DFT results

At the B3LYP-D4/C-PCM level, the second transition structure in the reaction where HCl cleaves the Si–N bond of Si(NH2)2(OH)–NHSiH3 (a molecular model of silicon nitride) in water (3 further explicit waters, etchant at 1 mol/L, its parts already together, associative path; at this point: 3 H transfers) shows a Si-N distance (bond to the leaving group) of 1.838 Å and a magnitude of the imaginary frequency of 704 cm-1. According to LDA, antipolar orthorhombic (Pbca) Hf0.5Zr0.5O2 with Ca on 3.12% of the cation sites, compensating vacancies on 1.56% of the O sites and uncompensated vacancies on 1.56% of the O sites (stress-free, one quasi-random Zr16Hf15CaO62 cell) (remark: not checked against measurements) has an energy relative to the polar Pca21 phase of -10.0 meV per formula unit. At the r2SCAN level, diffusion of interstitial Cl in Ru (ruthenium metal) in P63/mmc, No. 194 (at the top of the highest barrier on the 3D diffusion pathway, 7 Ru neighboring Cl) (remark: rough, from a coarse k-mesh) shows a relaxation volume of 20.6 Å³. At the r2SCAN level, an O atom (bonded to 2 In and 2 Zn; 2.86 Å from the defect) at an O vacancy holding two H (charge 0; as two H on metals; the missing O was bonded to 1 In and 3 Zn; nearest metals Zn at 1.8 Å, In at 2.1 Å, Zn at 2.1 Å, Zn at 2.6 Å and Zn at 3.5 Å) in amorphous oxide with a metal composition of In:Ga:Zn = 1:1:2 (remark: such values missed their lab check; a learned potential made the glass) shows a quadrupole coupling C_Q of ¹⁷O of -3.05 MHz and a field-gradient asymmetry η of 0.69. At the rev-vdW-DF2 level, the surface reaction CHCCHO_ads → HCO_ads + CHC_ads over Co(0001) (remark: not checked against measurements) shows a reaction energy (each species adsorbed separately) of 0.35 eV. At the harmonic transition-state theory on rev-vdW-DF2 level, the process Al(Me-amd)(CH3)2_ad → Al(Me-amd)(CH3)_ad + CH3_ad on the Al/Ni-terminated NiAl(110) slab (Me-amd: N,N'-dimethylacetamidinate) (remark: this method missed its lab check on barriers) shows a log10 of the forward rate constant in s⁻¹ (200 °C) of 10.9, a log10 of the forward rate constant in s⁻¹ (300 °C) of 11.3, a log10 of the forward rate constant in s⁻¹ (400 °C) of 11.6, a log10 of the backward rate constant in s⁻¹ (300 °C, per site at unit coverages) of 10.1 and a log10 of the reaction probability per collision from the gas (300 °C) of 0.0. According to r2SCAN+rVV10, hydroxylated monoclinic HfO2(-111), with 2.3 terminal OH and 2.3 bridging OH per nm², after adsorbing 4.6 HF per nm² (1.31 nm² cell) (remark: a rebuilt layer, which a real surface needn't reach; from a provisional projection) has a mean ICOHP of the intact back bonds to O before the modification (surface Hf bonded to 1 F of the added atoms) of -4.44 eV and a mean ICOHP of the intact back bonds to O after the modification (surface Hf bonded to 1 F of the added atoms) of -4.50 eV. According to rev-vdW-DF2 on r2SCAN+rVV10 geometries, single V atom on freestanding monolayer h-BN with a divacancy (remark: the same calculation in r2SCAN+rVV10 missed its lab check) has a binding energy (at its deepest site, against the free atom, positive if bound) of 8.22 eV, an energy relative to the free atom (at the transition state for passing through) of -7.63 eV, an energy relative to an adatom on the pristine sheet (at its deepest site) of -7.45 eV and an energy relative to an adatom on the pristine sheet (at the transition state for passing through) of -6.86 eV. At the PBE0-D3(BJ) level, the gas-phase reaction Hf(NMe2)3(OtBu) → Hf(NMe2)3(OH) + Me2C=CH2 (remark: not checked against measurements) shows a reaction enthalpy at 298 K of 78.5 kJ/mol and a reaction entropy at 298 K and 1 bar of 190 J/(mol K). At the r2SCAN level, a Ga atom (bonded to 5 O; 3.92 Å from the defect) at an O vacancy (charge 0; the missing O was bonded to 2 In and 1 Zn; nearest metals In at 1.7 Å, Zn at 1.8 Å, In at 1.9 Å, In at 3.3 Å and Zn at 3.3 Å) in amorphous oxide with a metal composition of In:Ga:Zn = 3:1:1 (remark: not checked against measurements; a learned potential made the glass; it may ionize in a larger cell; includes a lasting rearrangement of the glass; with the core hole its sign may differ) shows an initial-state Ga 1s binding-energy shift (relative to its element's mean in the defect-free film) of -0.10 eV and an initial-state Ga 1s binding-energy shift (relative to the same atom without the defect) of -0.11 eV. At the HSE06 on r2SCAN geometries level, an O atom (bonded to 3 In; 3.52 Å from the defect) at an O vacancy (charge 0; the missing O was bonded to 4 In; nearest metals In at 1.6 Å, In at 1.8 Å, In at 2.4 Å, In at 2.5 Å and In at 3.7 Å) in In2O3 with an amorphous structure (remark: such values missed their lab check; a learned potential made the glass) shows a quadrupole coupling C_Q of ¹⁷O of 4.47 MHz. According to r2SCAN+rVV10, the etch step (*Ge)2(*SiF)GeF + F(g) → (*Ge)2GeF2 + *SiF• (F• breaking the Ge-Si dimer bond, from the Ge side) on Si0.5Ge0.5(100)-2×1 capped with one F per dimer atom (A = 1.22 nm² per surface cell) (remark: its electronic state is in doubt; one random arrangement of the alloy) has a zero-point correction to the activation barrier (from the start of the path) of -0.02 eV and a zero-point correction to the transition-state energy (relative to the separated reactants) of 0.03 eV. According to LDA, wurtzite ZnO with Mg on 25% of the cation sites, with the dopants filling adjacent basal planes in turn (stress-free, Zn36Mg12O48 cell) (remark: the same calculation in r2SCAN+rVV10 missed its lab check) has an optical permittivity perpendicular to c of 4.32 and an optical permittivity along c of 4.23. According to scalar-relativistic CCSD(T), the Ga + Zr system (two neutral atoms in free space) (lowest-lying state found, measured from the free-atom dissociation limit) (remark: not checked against measurements) has an interaction energy (0.4 Å apart) of 3728.2 eV, an interaction energy (0.45 Å apart) of 2656.6 eV, an interaction energy (0.5 Å apart) of 1956.1 eV, an interaction energy (0.6 Å apart) of 1070.4 eV, an interaction energy (0.7 Å apart) of 590.5 eV and an interaction energy (0.8 Å apart) of 348.4 eV. According to r2SCAN, a Zn atom (bonded to 4 O at 1.93 to 2.04 Å) in a-InGaZnO4 cooled at a rate of 270 × 10¹² K/s (quenched sample no. 5, free of defects) (remark: such values missed their lab check; a learned potential made the glass) has a quadrupole coupling C_Q of ⁶⁷Zn of 16.0 MHz and a field-gradient asymmetry η of 0.84. According to r2SCAN+rVV10, H2 adsorbed on bare C54-TiSi2(001) (coverage 0.64 per nm², intact) (remark: not checked against measurements; the thin slab distorts; the surface is metastable, as it has a lower form) has an adsorption energy (negative if bound) of -0.43 eV. At the rev-vdW-DF2 level, the reaction Ni(tmeda)Cl2* → Ni(CH3N(CH2)CH2CH2N(CH3)CH3)Cl2* + H* on Ni/Si-terminated NiSi(111) (tmeda: tetramethylethylenediamine) (remark: this method missed its lab check; it probably has a faster way to split) shows an activation barrier from the adsorbed reactant of 1.63 eV and an energy of the transition state relative to the gas-phase reactant of -0.58 eV. At the r2SCAN level, interstitial N in Ti in P63/mmc (most stable site, N next to 6 Ti, N taken from NH3 with release of H2) (remark: this method missed its lab check on heats of solution) shows a solution energy (without zero-point energy) of -3.24 eV and a solution energy (with zero-point energy) of -3.66 eV. At the r2SCAN+rVV10 level, the reaction Sb2(g) → Sb2* (adsorption of a growth species) on clean Ge(001)-(2×1) (lateral cell area of 2.56 nm²) (remark: not checked against measurements) shows an adsorption energy (negative if bound) of -3.69 eV. At the PBEsol level, the Σ9 (221)[1-10] symmetric tilt grain boundary in CsCl-type RhAl (remark: not checked against measurements) shows a work of separation of 3.36 J/m². According to rev-vdW-DF2//r2SCAN+rVV10, the reaction Hf(CH3)* + 3 F* → Hf vacancy + HfF3(CH3)(g) at a top Hf atom (originally bonded to 6 F) on (100) HfF4 surface (A = 1.52 nm² per surface cell) (remark: not checked against measurements) has a desorption energy of the etch product of 2.59 eV. At the PBEsol on r2SCAN geometries level, Si diffusing by the vacancy mechanism in NbN (niobium mononitride) in P-6m2, No. 187 (substitutional on the Nb site, paired with V_Nb) (remark: the same calculation in r2SCAN missed its lab check) shows an activation energy of diffusion at a fixed vacancy concentration of 2.19 eV. At the PBEsol level, a 6-atom Ru cluster on bare TaC(100) (unreacted with the surface) (remark: the same calculation in r2SCAN+rVV10 missed its lab check; a larger cell may hold a lower, longer shape) shows an energy of the heaped or upright form less the flat-lying form of 0.39 eV. At the ωB97M-V/SMD//B3LYP-D4 with no outer waters and a literature proton hydration energy level, the aqueous equilibrium [Pd(NH3)3(H2O)]²⁺ ⇌ [Pd(NH3)3(OH)]⁺ + H⁺ (remark: this method missed its lab check; the method's mean absolute error on like measurements is 4.1 log units) shows a pKa at 25 °C of 4.7 and a standard Gibbs energy of reaction at 25 °C of 26.6 kJ/mol. At the rev-vdW-DF2//r2SCAN+rVV10 level, the reaction Zn(OCH3)2* + 2 H* (on O) → Zn vacancy holding 2 H + Zn(OCH3)2(g) at a top Zn atom (originally bonded to 3 O) on unmodified (10-10) surface of B4-type (wurtzite) ZnO (A = 1.34 nm² per surface cell) (remark: not checked against measurements) shows a desorption energy of the etch product of 3.20 eV. According to r2SCAN-D4/SMD//B3LYP-D4, attack by HF2⁻(aq) on the SiON model cluster Si(OSiH3)3-NHSiH3 with rupture of the Si–N bond (3 extra explicit H2O, [etchant] = 1 M, associative pathway) (remark: this method missed its lab check; the change with temperature is unreliable; ωB97M-V's Si-N barriers are far below those from measured etch rates) has a log10 of the Eyring rate per bond in s⁻¹ (80 °C, 1 mol/L of etchant) of 5.2. At the transition-state theory on optB88-vdW//r2SCAN+rVV10 level, the reaction N-H* + MoO2(acac)2 → N-MoO2(acac)* + Hacac (MoO2(acac)2 = bis(acetylacetonato)dioxomolybdenum) on AlN(0001) with 0.75 ML NH2 + 0.25 ML NH3 on the surface Al atoms (1.00 nm² periodic slab, gas held at 10 Pa) (remark: r2SCAN+rVV10 missed its lab check on sticking probabilities; a higher saddle may lie on the way; an unconfirmed saddle; an upper limit; from a constrained structure, not a true saddle; the polar slab has an unscreened field) shows a log10 of the reaction probability per collision (250 °C) of -14.5. According to r2SCAN-D4/SMD//B3LYP-D4, the aqueous hydrolysis of the Si-N bond of Si(NH2)2(OH)-NHSiH3 (Si3N4 cluster model) assisted by F⁻ (3 extra explicit H2O, [etchant] = 1 M, associative pathway) (remark: this method missed its lab check; ωB97M-V's Si-N barriers are far below those from measured etch rates) has a Gibbs energy barrier at 25 °C (largest rise from the reactants or any minimum reached first) of 66.4 kJ/mol and a log10 of the Eyring rate per bond in s⁻¹ (25 °C, 1 mol/L of etchant) of 1.2. According to HSE06+rVV10 on r2SCAN+rVV10 geometries, one Nb atom on suspended single-layer 1H-MoS2 with a vacancy cluster of one Mo plus three nearest-neighbour S atoms, cut from the top face (remark: not checked against measurements; a trap on the path costs more to leave; from below, a trap on the path costs more to leave; leaving the opening costs more) has a barrier to pass through the sheet from where it lands (from above) of 1.33 eV and a barrier to pass through the sheet from where it lands (from below) of 0.08 eV. At the r2SCAN+rVV10 level, the reaction H* + H* → H2(g) (recombinative desorption) at neighbouring atoms of two dimers in one row (Si-H and Si-H) on otherwise clean Si(001)-2×1, with one As atom in the nearest like top site that isn't bonded to the site (2.36 nm² cell) (remark: this method missed its lab check on barriers; a bare dimer is flat rather than buckled in some state) shows an activation barrier of 2.28 eV and a reverse barrier (from the adsorbed products) of 0.14 eV. According to rev-vdW-DF2, N2* → 2 N* on W(110) (remark: this method missed its lab check) has an activation barrier from the adsorbed reactant of 0.35 eV and an energy of the transition state relative to the gas-phase reactant of -1.35 eV. At the HSE06 on r2SCAN+rVV10 geometries level, non-polar orthorhombic (Pbcn) HfO2 with Sc on 12.5% of the cation sites and Nb on 12.5% of the cation sites (stress-free, one quasi-random Hf24Sc4Nb4O64 cell) (remark: not checked against measurements) shows an energy relative to the polar Pca21 phase of -30.9 meV per formula unit.